Formula, observed, Method, Remark, Result
IrO2 (101) (P4_2/mnm)/CsAu (110) (Pm-3m), -, r2SCAN+rVV10 with HSE06 band edges, this method failed a lab check: a barrier's change between two metals on one substrate, electron Schottky barrier 0.190 eV; hole Schottky barrier 0.880 eV
SiO2 (0001) (quartz type) covered by Cu (111), "Cu on SiO2 (amorphous): Schottky barrier for electrons = 3.75 eV (film, MOS capacitance-voltage)", r2SCAN+rVV10 with HSE06 band edges, -, electron Schottky barrier 2.49 eV
1L-WSSe (Se side down)/ZrC (100), -, r2SCAN+rVV10 with HSE06 band edges, "this method failed a lab check: a barrier's change between two contacts, against spectra", electron Schottky barrier 0.648 eV; hole Schottky barrier 1.28 eV
Mo contact on GaAs (100), "Mo on GaAs: Schottky barrier for electrons = 0.95 eV (single crystal, (100) face, 300 K, as-deposited Mo contact, n-type 1.2e17 cm-3, C-V), Schottky barrier for holes = 0.575 eV (p++ heavily doped)", r2SCAN with HSE06 band edges, this method failed a lab check: a barrier's change between two contacts on one III–V crystal; this method failed a lab check: a barrier's change between two nitrides or other such compounds on Si or Ge, electron Schottky barrier 0.719 eV; hole Schottky barrier 0.507 eV